Relaxed structures from a DFT study of P on Se's site in MgZn7Se8 (F-43m)

They can include metastable forms and reference structures, such as a clean host or a free molecule. Learned potentials proposed many of the starting structures, and made any amorphous part.

A periodic cell (Mg4PSe31Zn28, charge +1), relaxed in DD-RSH-CAM:
64
Lattice="0 11.4043 0 -11.4043 0 0 0 0 11.4043" pbc="T T T"
Zn -2.932 8.508 0.004
Zn -8.466 8.651 0.146
Mg -0.516 0.175 0.171
P -9.706 0.902 0.892
Se -4.254 1.449 1.449
Se -7.213 4.194 1.416
Se -1.413 4.276 1.355
Se -4.272 7.058 1.438
Se -9.964 7.172 1.425
Se -1.587 9.849 1.538
Se -6.906 9.923 1.5
Zn -8.521 11.346 2.694
Zn -8.541 5.705 2.802
Zn -2.842 5.678 2.846
Zn -5.739 2.852 2.851
Zn -11.402 8.537 2.886
Zn -5.606 8.453 2.936
Zn -2.949 11.361 2.9
Zn -0.248 3.017 3.026
Se -7.218 1.423 4.189
Se -9.923 4.201 4.199
Se -9.937 9.977 4.228
Se -1.419 1.35 4.28
Se -4.273 4.261 4.262
Se -7.151 7.1 4.292
Se -1.445 7.122 4.27
Se -4.289 9.942 4.352
Zn -8.544 2.804 5.708
Zn -2.845 2.842 5.686
Mg -11.35 5.679 5.67
Zn -5.694 5.695 5.697
Zn -2.844 8.541 5.713
Zn -8.549 8.588 5.684
Zn -11.294 11.385 5.693
Mg -5.821 11.397 5.704
Se -4.277 1.435 7.061
Se -7.151 4.293 7.099
Se -1.441 4.277 7.114
Se -4.278 7.135 7.134
Se -1.409 10.028 7.11
Se -9.969 1.428 7.168
Se -9.93 7.155 7.153
Se -7.233 9.972 7.224
Zn -0.277 8.301 8.311
Zn -2.934 0.001 8.51
Zn -5.61 2.933 8.455
Zn -0.003 2.885 8.534
Zn -2.847 5.705 8.541
Zn -5.737 8.546 8.547
Zn -8.464 0.147 8.645
Zn -8.553 5.682 8.586
Se -1.591 1.542 9.848
Se -6.906 1.501 9.922
Se -4.292 4.349 9.944
Se -4.27 9.948 9.946
Se -9.947 4.234 9.971
Se -1.415 7.103 10.032
Se -7.242 7.227 9.966
Se -9.713 10.629 10.622
Zn -8.518 2.704 11.34
Zn -2.951 2.901 11.366
Zn -11.296 5.692 11.394
Mg -5.82 5.714 11.391
Zn -5.634 11.402 11.401

A periodic cell (Mg4PSe31Zn28, charge -1), relaxed in DD-RSH-CAM:
64
Lattice="0 11.4043 0 -11.4043 0 0 0 0 11.4043" pbc="T T T"
Mg -11.359 0.047 0.025
Zn -5.72 0.002 -0.001
Zn -2.835 2.855 0.007
Zn 0 5.686 0
Zn -8.551 8.572 0.009
Zn -2.851 8.555 0.003
Zn -8.646 2.763 0.107
P -9.976 1.431 1.429
Se -4.276 1.431 1.424
Se -7.145 4.262 1.435
Se -1.423 4.281 1.437
Se -9.975 7.131 1.424
Se -4.253 7.152 1.448
Se -7.125 9.984 1.438
Se -1.449 9.956 1.431
Zn -2.829 0.012 2.847
Zn -8.644 0.107 2.756
Zn -11.304 2.759 2.757
Zn -2.844 5.699 2.846
Zn -11.393 8.578 2.848
Zn -5.706 8.561 2.846
Zn -5.72 2.859 2.852
Zn -8.549 5.686 2.852
Se -9.962 4.257 4.25
Se -1.446 7.163 4.244
Se -4.243 9.96 4.245
Se -7.148 1.445 4.252
Se -1.42 1.446 4.273
Se -4.274 4.283 4.277
Se -7.124 7.133 4.276
Se -9.958 9.988 4.272
Zn -11.4 0.005 5.681
Mg -5.699 0.007 5.689
Zn -2.843 2.85 5.697
Zn -8.55 2.857 5.683
Mg -11.399 5.707 5.689
Zn -5.704 5.704 5.702
Zn -8.557 8.565 5.697
Zn -2.848 8.558 5.697
Se -9.974 1.432 7.125
Se -4.254 1.456 7.146
Se -7.124 4.281 7.128
Se -1.444 4.261 7.149
Se -4.272 7.134 7.126
Se -9.95 7.153 7.146
Se -7.145 9.963 7.149
Se -1.424 9.983 7.12
Zn -2.854 0.003 8.548
Zn 0 8.553 8.547
Zn -8.548 0.009 8.567
Zn -5.71 2.844 8.561
Zn -11.397 2.858 8.566
Zn -8.561 5.697 8.56
Zn -2.848 5.701 8.553
Zn -5.705 8.558 8.553
Se -1.458 1.446 9.94
Se -9.96 9.947 9.941
Se -7.129 1.443 9.981
Se -9.963 4.279 9.981
Se -4.247 4.254 9.951
Se -1.425 7.13 9.975
Se -7.153 7.16 9.951
Se -4.276 9.981 9.974
Mg -5.702 5.705 11.398

A periodic cell (Mg4PSe31Zn28, net moment 1 μB), relaxed in DD-RSH-CAM:
64
Lattice="0 11.4043 0 -11.4043 0 0 0 0 11.4043" pbc="T T T"
Mg -11.383 0.025 0.043
Zn -2.867 2.867 0
Zn -8.54 8.54 0.002
Zn -2.836 8.571 0.005
Se -4.281 1.433 1.422
Se -7.152 4.255 1.427
Se -1.451 4.3 1.412
Se -9.975 7.126 1.421
Se -4.242 7.163 1.444
Se -7.106 9.957 1.412
P -9.848 1.558 1.536
Se -1.431 9.974 1.472
Zn -0.039 2.793 2.768
Zn -5.716 2.856 2.846
Zn -8.552 5.689 2.845
Zn -8.61 11.372 2.77
Zn -2.864 0.011 2.861
Zn -2.86 5.712 2.857
Zn -11.394 8.544 2.863
Zn -5.695 8.545 2.857
Se -7.184 1.434 4.209
Se -9.973 4.219 4.206
Se -1.44 1.428 4.283
Se -4.281 4.279 4.272
Se -7.129 7.124 4.272
Se -1.455 7.161 4.254
Se -4.246 9.95 4.254
Se -9.977 9.969 4.283
Mg -5.706 0.009 5.679
Zn 0 0.002 5.694
Zn -8.561 2.845 5.676
Zn -2.854 2.86 5.705
Mg -11.396 5.698 5.677
Zn -5.702 5.705 5.699
Zn -8.547 8.552 5.705
Zn -2.842 8.563 5.716
Se -9.976 1.431 7.122
Se -4.25 1.448 7.146
Se -7.134 4.274 7.107
Se -1.444 4.268 7.143
Se -4.271 7.135 7.124
Se -9.959 7.156 7.146
Se -7.138 9.962 7.143
Se -1.417 9.99 7.142
Zn -8.538 0.012 8.544
Zn -11.394 2.869 8.544
Zn -5.701 2.858 8.538
Zn -8.548 5.707 8.54
Zn -2.833 0.016 8.568
Zn -2.844 5.716 8.55
Zn -11.391 8.573 8.568
Zn -5.69 8.562 8.551
Se -4.251 4.263 9.94
Se -7.143 7.156 9.941
Se -7.111 1.433 9.961
Se -1.415 1.469 9.983
Se -9.974 4.295 9.962
Se -1.42 7.149 9.974
Se -9.938 9.992 9.984
Se -4.258 9.987 9.973
Zn -5.703 0.001 11.397
Zn -8.588 2.818 11.4
Mg -5.693 5.713 11.392
Zn -0.002 5.703 11.397

A periodic cell (Mg4PSe31Zn28, charge +3), relaxed in DD-RSH-CAM:
64
Lattice="0 11.4043 0 -11.4043 0 0 0 0 11.4043" pbc="T T T"
Zn -2.904 2.943 0.006
Zn -11.293 5.671 0
Zn -8.45 8.497 0.077
Zn -2.935 8.508 0.082
P -8.905 0.346 0.864
Se -7.1 10.314 1.247
Se -4.262 1.498 1.422
Se -7.219 4.167 1.44
Se -1.475 4.391 1.393
Se -9.957 7.169 1.426
Se -4.424 7.185 1.458
Se -1.544 9.884 1.575
Zn -2.911 0.064 2.847
Zn -8.559 5.691 2.799
Zn -5.744 2.844 2.858
Zn -2.974 5.753 2.855
Zn -0.062 8.441 2.876
Zn -0.34 3.193 3.108
Zn -5.624 8.496 3.095
Zn -8.814 11.249 3.199
Se -7.291 1.427 4.19
Se -9.943 4.266 4.231
Se -1.397 1.399 4.263
Se -4.319 4.268 4.266
Se -7.2 7.133 4.285
Se -1.53 7.124 4.288
Se -4.282 10.055 4.3
Se -10.131 9.782 4.454
Mg -5.828 0.04 5.712
Zn -8.569 2.861 5.721
Zn -2.812 2.902 5.666
Mg -11.386 5.724 5.699
Zn -5.702 5.735 5.688
Zn -2.891 8.6 5.705
Zn -11.394 0.026 5.761
Zn -8.555 8.484 5.831
Se -4.258 1.497 7.012
Se -9.979 1.447 7.146
Se -7.166 4.345 7.082
Se -1.433 4.289 7.15
Se -4.273 7.151 7.119
Se -7.188 9.942 7.205
Se -1.459 10.049 7.159
Se -9.947 7.086 7.271
Zn -0.341 8.261 8.274
Zn -5.541 3.055 8.364
Zn -2.952 0.112 8.489
Zn -8.404 0.182 8.503
Zn -11.389 2.898 8.538
Zn -2.83 5.751 8.546
Zn -5.687 8.546 8.552
Zn -8.572 5.573 8.683
Se -6.834 1.538 9.744
Se -1.546 1.57 9.897
Se -4.238 4.361 9.946
Se -7.183 7.171 9.941
Se -4.185 9.947 9.929
Se -9.928 4.094 10.11
Se -1.408 7.135 10.082
Se -9.661 10.523 10.485
Mg -0.667 10.993 11.002
Zn -5.464 0.153 11.19
Zn -8.319 2.61 11.328
Mg -5.804 5.659 11.4

A periodic cell (Mg4PSe31Zn28, charge +3), relaxed in HSE06 with forces of up to 0.11 eV/Å left:
64
Lattice="0 11.4043 0 -11.4043 0 0 0 0 11.4043" pbc="T T T"
Zn -2.902 2.937 0.002
Zn -11.295 5.667 0.004
Zn -8.456 8.5 0.08
Zn -2.928 8.515 0.071
P -8.896 0.369 0.868
Se -7.095 10.307 1.234
Se -4.255 1.494 1.42
Se -7.226 4.159 1.446
Se -1.477 4.385 1.397
Se -9.96 7.167 1.43
Se -4.397 7.181 1.456
Se -1.546 9.882 1.568
Zn -2.904 0.062 2.844
Zn -8.562 5.69 2.8
Zn -5.743 2.841 2.852
Zn -2.968 5.745 2.862
Zn -0.058 8.452 2.876
Zn -0.356 3.201 3.125
Zn -5.584 8.452 3.125
Zn -8.839 11.283 3.177
Se -7.3 1.438 4.185
Se -9.94 4.258 4.224
Se -1.405 1.403 4.271
Se -4.323 4.265 4.266
Se -7.203 7.128 4.295
Se -1.531 7.133 4.277
Se -4.269 10.05 4.3
Se -10.117 9.803 4.439
Mg -5.833 0.038 5.716
Zn -8.571 2.86 5.724
Zn -2.815 2.906 5.67
Mg -11.39 5.724 5.699
Zn -5.7 5.732 5.69
Zn -2.89 8.589 5.706
Zn -11.393 0.025 5.76
Zn -8.562 8.494 5.826
Se -4.25 1.504 7.023
Se -9.981 1.449 7.146
Se -7.157 4.338 7.081
Se -4.279 7.151 7.119
Se -1.46 10.042 7.148
Se -1.435 4.28 7.159
Se -7.199 9.936 7.217
Se -9.949 7.1 7.275
Zn -0.355 8.255 8.268
Zn -5.546 3.045 8.373
Zn -2.946 0.107 8.491
Zn -8.408 0.184 8.506
Zn -11.39 2.892 8.542
Zn -2.832 5.747 8.539
Zn -5.689 8.546 8.554
Zn -8.567 5.579 8.675
Se -6.841 1.532 9.749
Se -1.55 1.566 9.892
Se -4.231 4.353 9.935
Se -7.191 7.181 9.939
Se -4.191 9.954 9.928
Se -9.928 4.107 10.095
Se -1.411 7.122 10.074
Se -9.655 10.526 10.486
Mg -0.658 11.011 11.015
Zn -5.468 0.151 11.193
Zn -8.323 2.614 11.323
Mg -5.806 5.658 11.397

A periodic cell (Mg4PSe31Zn28, charge +3), relaxed in DD-RSH-CAM:
64
Lattice="0 11.4043 0 -11.4043 0 0 0 0 11.4043" pbc="T T T"
Zn -11.291 5.672 -0.001
Zn -8.443 8.51 0.091
Zn -2.917 8.515 0.053
P -8.883 0.365 0.84
Se -7.112 10.329 1.262
Se -4.264 1.493 1.419
Se -7.212 4.176 1.44
Se -1.463 4.37 1.385
Se -9.963 7.178 1.425
Se -4.395 7.172 1.442
Se -1.552 9.882 1.57
Zn -2.925 0.05 2.848
Zn -8.571 5.686 2.79
Zn -2.956 5.735 2.843
Zn -5.743 2.846 2.855
Zn -0.065 8.446 2.881
Zn -0.342 3.188 3.122
Zn -5.564 8.409 3.132
Zn -8.853 11.294 3.178
Se -7.296 1.434 4.185
Se -9.942 4.265 4.233
Se -1.406 1.388 4.259
Se -4.315 4.268 4.263
Se -7.211 7.117 4.285
Se -1.529 7.118 4.284
Se -4.291 10.039 4.301
Se -10.128 9.794 4.442
Mg -5.836 0.034 5.706
Zn -8.572 2.859 5.722
Zn -2.818 2.892 5.669
Mg -11.38 5.731 5.703
Zn -5.713 5.72 5.691
Zn -2.888 8.593 5.705
Zn 0.001 0.02 5.762
Zn -8.557 8.495 5.817
Se -4.255 1.48 7.015
Se -9.989 1.446 7.143
Se -7.173 4.339 7.088
Se -1.436 4.288 7.143
Se -4.28 7.144 7.113
Se -7.196 9.942 7.204
Se -1.463 10.037 7.156
Se -9.941 7.1 7.269
Zn -0.338 8.266 8.289
Zn -5.538 3.046 8.355
Zn -2.946 0.085 8.498
Zn -8.41 0.184 8.498
Zn -11.391 2.905 8.538
Zn -2.836 5.742 8.542
Zn -5.695 8.541 8.546
Zn -8.576 5.585 8.68
Se -6.832 1.535 9.736
Se -1.555 1.57 9.889
Se -4.251 4.357 9.94
Se -7.191 7.181 9.944
Se -4.195 9.937 9.927
Se -9.929 4.099 10.104
Se -1.411 7.116 10.073
Se -9.675 10.526 10.479
Zn -5.477 0.139 11.196
Mg -0.585 11.157 11.162
Zn -8.304 2.631 11.315
Zn -2.914 2.943 11.4
Mg -5.806 5.667 11.394
